Simulation summary

According to DFT-r2SCAN, Sc2PdPt3Zn3 (Cm) has a formation enthalpy of -0.88 eV atom⁻¹.
According to vdW-DF3-opt1, CaLaPtSi (Pm, No. 6) has a formation enthalpy of -0.86 eV atom⁻¹.
At the SevenNet-l3i5 (machine-learned potential) level, Ti4Nb4Ir (I4/mmm) shows a formation enthalpy of -0.22 eV atom⁻¹.
According to DFT-HSE06, BeHg₄S₅ (I-4, No. 82) has a formation enthalpy of -0.38 eV atom⁻¹.